At the WC level, Li$_4$Cl$_3$Br [Pm$\bar{3}$m] (+2.4% biaxial strain in the (001) plane) shows a mean atomic volume of 18 Å³/atom.
According to HSE12s, Al$_3$Ni$_2$La [P6/mmm] has a frequency of the lowest Γ-point optical mode (negative values denote imaginary frequencies) of 120.2 cm⁻¹.
According to rev-vdW-DF2, LuCu4In [F-43m] (+3.6% biaxial strain in the (001) plane) has a mean atomic volume of 16 Å³/atom.
At the DFT-HSE06 level, InCuZr [P6$_3$mc] (on the lattice of ZrAuIn) (remark: without LO-TO splitting) shows a highest Γ-point phonon frequency of 176 cm⁻¹.
According to DFT-HSE06, PbCd$_4$Te$_5$ [R3m] has a density of 5.723 g/cm^3, a mean nearest-neighbour distance of 2.869 Å, a lattice parameter a of 4.660 Å, a length of lattice vector c of 59.93 Å and an average of the 4 shortest interatomic distances from the Pb site of 3.146 Å.
According to SCAN0, Al$_4$GaAs$_5$ [R3m] has a theoretical direct gap E$_g$,dir of 2.976 eV.
At the DFT-PBEsol level, AuLiS [Cmcm] shows a static dielectric constant κ of 14.
At the DFT-r2SCAN level, TaTiHf$_2$N [P4/mmm] shows a ΔE$_f$ of -0.8 eV per atom.
According to DFT-PBEsol, In2Si2S3O3 [P1] has an incompressibility of 74 GPa.
According to PET-OMat-S (machine-learned potential), In$_2$Ni$_2$Co [P3m1] has a ΔE$_f$ of 0.1 eV per atom.
At the DFT-r2SCAN level, CrFe4Pd [F-43m] shows a frequency of the lowest Γ-point optical mode (negative values denote imaginary frequencies) of 107.4 cm⁻¹.
At the PET-MAD-S 1.6+D3(BJ) (machine-learned potential) level, Al$_2$BP$_2$As [P3m1] (remark: without LO-TO splitting) shows a highest Γ-point phonon frequency of 697 cm⁻¹.
At the DFT-HSE06 level, GaAlZn$_3$CdAg$_2$S$_8$ [P1] shows a theoretical band gap of 2.9 eV.
According to DFT-r2SCAN, Cd2Be2SSe3 [P3m1] has a ΔE$_f$ of -0.8 eV per atom.
According to LDA (VWN), Au$_4$NiMg$_2$ [I4/mmm] has a DOS near E$_F$ (about ±0.2 eV) of 0.320 states/eV per atom.
At the MGGAC level, yttrium sesquiselenide [C2/m] (remark: doubtful) shows a CBM effective mass of 0.43 m_e.